DFT results

1. reaction Ir(C2H4)2(Cp)* + H* → Ir(C2H4)2* + CpH* on Ir(100): optB88-vdW//rev-vdW-DF2 (remark: the same calculation in rev-vdW-DF2 missed its lab check; only an estimate, as no saddle converged) activation barrier from the separately adsorbed reactants 0.42 eV